{"compound": "Mg6Zn5In", "space_group": "Imm2", "method": "DFT (PBE)", "remark": "doubtful: the cell and its end members may not have kept one structure", "ΔH_mix relative to MgIn (P-6m2) and MgZn (P-6m2) [meV atom⁻¹]": -5.242}